gaseous AlMe(SiMe3)⁻, singlet, anion of: methyl(trimethylsilyl)aluminium by ωB97X-D3(BJ) => Hirshfeld charge on Al -0.23 e, methyl ligand Hirshfeld charge q(Me) -0.36 e, Hirshfeld charge on the trimethylsilyl ligand -0.41 e
gaseous AlMe2(NMe3), name: dimethyl(trimethylamine)aluminium by ωB97X-D3(BJ) => Hirshfeld charge on Al 0.19 e, charge per CH3 ligand (Hirshfeld) -0.25 e, Hirshfeld charge on the trimethylamine ligand 0.30 e, Hirshfeld spin density on Al 0.74, Hirshfeld ρs per Me ligand 0.07, Hirshfeld spin population on the trimethylamine ligand 0.11
gaseous AlH2Et⁻, doublet, anion of: ethyldihydridoaluminium by ωB97X-D3(BJ) => Hirshfeld charge on Al -0.12 e, Hirshfeld charge per terminal H on the central Al atom -0.24 e, Hirshfeld partial charge on the ethyl (Et) ligand -0.40 e, Hirshfeld spin density on Al 0.82, unpaired spin population on each terminal H of the central Al from Hirshfeld analysis 0.04, net Hirshfeld spin population (α − β) on CH2CH3 0.10
gaseous AlMe(dmae)⁻, singlet, anion of: (2-dimethylaminoethoxo)(methyl)aluminium by ωB97X-D3(BJ) => Hirshfeld charge on Al -0.21 e, methyl ligand Hirshfeld charge q(Me) -0.40 e, Hirshfeld charge on the 2-dimethylaminoethoxo ligand -0.39 e